r²SCAN+rVV10 run on K2PtBr6 in P4/mnc finished: net magnetic moment μ = 0.00 μ_B/atom
r2SCAN run on (10-2)-oriented AcPt2Si2 surface in C2/m finished: work function φ = 3.94 eV